With PET-OMAD-S+D3(BJ) (machine-learned potential), we obtain for ordered RhAl₀.₆₂₅Ga₀.₃₇₅ [R3, #146] a shear modulus (Hill average) of 68.37 GPa, a Young's modulus (Hill average) of 183.9 GPa, an energy relative to the P1 order with 58% unlike pairs of -0.882 meV/atom, a Poisson's ratio (Hill average) of 0.345, a longitudinal speed of sound in a polycrystal of 5.619 km/s and a transverse speed of sound in a polycrystal of 2.732 km/s.
Calculations on S₄SnTe [P2/m, #10] (shear strain of +3% between the [100] and [010] directions) with LDA (remark: doubtful) yield a hole mass (harmonic mean over directions) of 0.635 m_e.
Calculations on S₃Se₇Sn₂Zr₃ [P3m1, #156] with r2SCAN+rVV10 yield a hole mass (harmonic mean over directions) of 1.262 m_e.
With r2SCAN, we obtain for Fe₅PdPt₆ [Immm, #71] a density of states within about 0.4 eV of the Fermi level of 0.607 states/eV per atom, a spin polarisation near the Fermi level of -46.40 % and a largest spin moment on one atom of 3.418 μB.
With r2SCAN, we obtain for BiCaCu [P6₃/mmc, #194] a formation energy of -0.58 eV/atom.
With PBEsol, we obtain for Ba₃Bi₄Cu₂Mg₂ [P3̄m1, #164] a shear modulus (Hill average) of 24.75 GPa, a Young's modulus (Hill average) of 61.44 GPa, an elastic constant C11 of 77.33 GPa, an elastic constant C12 of 26.76 GPa, an elastic constant C13 of 23.32 GPa and an elastic constant C33 of 58.28 GPa.
Calculations on Ba₃O₇Ti₂ [Imm2, #44] with rigid-ion Morse (force field) (remark: doubtful) yield a lowest optical phonon at the zone centre (negative if imaginary) of 74.88 cm⁻¹.
Calculations on CsCu₂P [I4₁/amd, #141] (pressure: 0.5 GPa) with PBEsol yield an electron effective mass of 0.40 m_e.
Calculations on Mg5Ir6Al [Immm] with r2SCAN yield a density of states within about 0.4 eV of the Fermi level of 0.645 states/eV per atom, a shear modulus (Hill average) of 85.98 GPa, a Young's modulus (Hill average) of 220.6 GPa, a Poisson's ratio (Hill average) of 0.283, a longitudinal speed of sound in a polycrystal of 4.776 km/s and a transverse speed of sound in a polycrystal of 2.629 km/s.
With r2SCAN, we obtain for Fe2Ni [Immm] (-1% biaxial strain in the (010) plane) (remark: doubtful: it relaxed to a cell whose proportions differ from the given one's by over 8%) a volume of 11.5 Å³/atom.
Calculations on Co₃Ir₂Rh [Pmm2, #25] with r2SCAN (remark: doubtful: two programs disagree under PBEsol) yield a magnetic moment of 1.16 μB/atom.
With PBEsol, we obtain for Ba2RuFeO6 [Fm-3m] a density of states within about 0.2 eV of the Fermi level of 0.840 states/eV per atom, a spin polarisation near the Fermi level of 29.66 % and a largest spin moment on one atom of 3.730 μB.
With PET-OMAD-S (machine-learned potential), we obtain for AsNa₂PZn₂ [P4̄m2, #115] a lowest optical phonon at the zone centre (negative if imaginary) of 61.05 cm⁻¹.
Calculations on Co₂Ni₂SiSn [Pmc2₁, #26] with PBEsol yield a volume of 11.9 Å³/atom.
With GW (G0W0 from r2SCAN), we obtain for C₁₄H₄S₁₂ [P1̄, #2] a calculated band gap of 2.72 eV.
With r2SCAN, we obtain for Ba₂GeHg₄O₁₄Si₃ [Pm, #6] a hole mass (harmonic mean over directions) of 2.437 m_e.